Simulation summary

| formula | symmetry | method | remark | energy relative to the composition-weighted average of Pb2O3 and Sn2O3 in their R-3 forms [meV per atom] |
|---|---|---|---|---|
| SnPb3O6 | R3 | PBEsol | doubtful: the cell and its end members may not have kept one structure | 121.6 |